Simulation summary

With r²SCAN, we obtain for SrCaMgGa [F-43m, No. 216] a 400–700 nm absorption cross section per volume of a sphere in water in the small-particle limit of 25 μm²/μm³ and a 700–1350 nm absorption cross section per volume of a sphere in water in the small-particle limit of 7.0 μm²/μm³.

With r²SCAN, we obtain for ZrNiPdAl [P-3m1] a wavelength of the dip in R(λ) of 650 nm and a minimum reflectance of the dip of 40 %.

With r²SCAN+rVV10, we obtain for BiMnSe<sub>2</sub>Cl [C2/m, No. 12] an electric field gradient V<sub>zz</sub> at Bi of -21.4 ×10²¹ V/m², a bismuth electric field gradient (EFG) asymmetry parameter of 0.22, a Bi NQCC (absolute value) of 218 MHz, a highest Bi NQR frequency of 36.2 MHz, an electric field gradient V<sub>zz</sub> at Cl of -6.47 ×10²¹ V/m² and a chlorine electric field gradient (EFG) asymmetry parameter of 0.63.

With r²SCAN+rVV10, we obtain for BaSr2Ge3S9 [P-1] an electron effective mass for density of states calculations of 2.7 m_0, a N<sub>c</sub> at 300 K of 1.1e+20 cm^-3, a splitting between the lowest and second-lowest conduction bands of 0.01 eV, a hole effective mass m<sub>h</sub>* of 1.3 m_0, a hole density-of-states effective mass of 3.6 m_0 and an effective density of states in the valence band at 300 K of 1.7e+20 cm^-3.